Calculated properties

* a-In-Zn-O (cation ratio In:Zn = 2:1), O atom (bonded to 2 In and 2 Zn at 1.96 to 2.24 Å), no defects, quench #2: DFT-r2SCAN (remark: such values missed their lab check; a learned potential made the glass) quadrupole coupling C_Q of ¹⁷O -3.16 MHz, field-gradient asymmetry η 0.76
* the gas-phase reaction Ta(NtBu)(NEt2)3 → Ta(NtBu)(NHEt)(NEt2)2 + C2H4: ωB97M-V//PBE0-D3(BJ) (remark: not checked against measurements) activation enthalpy at 298 K (one step) 277.7 kJ/mol, Gibbs energy of activation at 298 K and 1 bar (one step) 278 kJ/mol, Gibbs energy of activation at 500 K and 1 bar (one step) 278 kJ/mol, Gibbs energy of activation at 700 K and 1 bar (one step) 278 kJ/mol
* gas-phase dissociative ionization e⁻ + Ir(C5Me5)(CO) → Ir(C5Me5)⁺ + CO + 2 e⁻: ωB97M-V//ωB97X-D3(BJ) (remark: not checked against measurements; a ground state's spin is unsure) thermochemical threshold energy at 0 K 8.44 eV
* WSi2, (3 2 -1) free surface, C11b structure, unreconstructed, vicinal to (110), lowest-energy edge termination in PBEsol at midway chemical potentials, whose least coordinated atom is Si with 5 neighbours, stoichiometric: RPBE on rescaled PBEsol geometries (remark: not checked against measurements) surface energy 2.2 J/m2
* dissociation of adsorbed Cp into adsorbed cyclo[CCHCHCHCH] and an adsorbed H atom on Ru(10-11): r2SCAN+rVV10//rev-vdW-DF2 (remark: the same calculation in rev-vdW-DF2 missed its lab check) activation barrier from the adsorbed reactant 0.68 eV
* Co (P63/mmc), cleavage along a (0001) plane doped with Si at Co sites, silicon sheet concentration 4.78/nm², equivalent to 1 in every 4 primitive planar cells, neutral supercell, split at an interlayer distance of 1.98 Å: r2SCAN+rVV10 on rescaled PBEsol geometries (remark: not checked against measurements) relaxed work of separation (both faces together) 4.61 J/m²
* CaF2 (Fm-3m), substitutional P on the Ca site: G₀W₀@r2SCAN + r2SCAN relaxation energies (remark: the host's gap may be too narrow; not converged with the cell's size; not checked against measurements) transition level above valence band (+1/0) 7.27 eV, transition level above valence band (0/-1) 7.67 eV, transition level above valence band (-1/-2) 8.47 eV
* amorphous MoO3 with 4.1 OH per nm² (a model of molybdenum's native oxide), reaction O-H* + HfCl4 → O-HfCl3* + HCl, 1.46 nm² cell, gas at 10 Pa: transition-state theory on optB88-vdW//r2SCAN+rVV10 (remark: r2SCAN+rVV10 missed its lab check on sticking probabilities; one patch of a glass that a learned potential made) Arrhenius activation energy of the reaction from the adsorbed state (250 °C) 0.31 eV, log10 of the rate constant of the reaction from the adsorbed state in s⁻¹ (250 °C) 9.6, log10 of the reverse rate constant in s⁻¹ (250 °C) 11.3, log10 of the reaction probability per collision (250 °C) 0.0